DFT results

Crystal; Space group; Method; V/N [A^3/atom]
tetragonal Al4 Au3 La2 Ru1; #115; DFT-r2SCAN; 20.1